DFT results

When tin substituting for lanthanum (Sn_La) in hexagonal La₂O₃ in P3̄m1 (total spin moment of 0 μB in the +1 charge state and 1 μB in the 0 charge state, with a metastable structure in the 0 charge state) is calculated with HISS (remark: one charge is never the lowest (negative U); from an extrapolated curve; such values missed their lab check), the lattice relaxation energy in charge state 0, starting from the relaxed structure of charge state +1 is 2.34 eV.
We ran rev-vdW-DF2 on a 5-atom Bi cluster on β-Si3N4(10-10) with 4.5 NH2 and 4.5 NH per nm² (unreacted with the surface) (remark: the same calculation in r2SCAN+rVV10 missed its lab check) and found that its ΔE(upright or heaped − flat-lying) is -1.10 eV.
When a C atom (bonded to 3 H and B) of intact adsorbed BMe3 on bare (010) surface of NiSi (space group Pnma, b < a and b < c) (surface concentration Γ = 0.89 nm⁻²) is calculated with r2SCAN+rVV10 (remark: the thin slab distorts; the surface is metastable, as it has a lower form), the d_min(C–H) is 1.09 angstrom, the d_max(C–H) is 1.10 angstrom, the C–B bond length is 1.60 angstrom and the height above the topmost non-hydrogen atom of the adsorbate-free surface is 2.8 angstrom.
We ran HISS on interstitial H near the interface of monoclinic HfO2(001) on amorphous SiO2 (0.2 Å into the amorphous SiO2 from interface 2, bonded to 1 O at charge +2, bonded to 1 Hf + 1 Si at charge -1) (remark: one site in one model; a metastable level in HSE06; includes a wider rearrangement of the stack; its rebonding leaves an atom further out short of a bond; the H stays a proton, with its electrons on the stack's own atoms; the same calculation in HSE06 missed its lab check) and found that its E_t − E_V (+1/0, m-HfO₂) is 5.37 eV and its E_t − E_V (0/-1, m-HfO₂) is 4.31 eV.